monoclinic gallium sesquioxide, Cl-for-O substitution paired with a Mg-for-Ga substitution, lowest-energy configuration for each charge state
functional: hybrid DFT (HSE06)
remark: not checked against measurements
change in formation energy at a hydrostatic volume change of -1.5% (charge 0): 203 meV
change in formation energy at a hydrostatic volume change of +1.5% (charge 0): -201 meV
change in formation energy at -2% biaxial strain in the (001) plane (charge 0): 306 meV
change in formation energy at +2% biaxial strain in the (001) plane (charge 0): -287 meV
change in formation energy at -1% strain under uniaxial stress along [100] (charge 0): 27 meV
change in formation energy at +1% strain under uniaxial stress along [100] (charge 0): -27 meV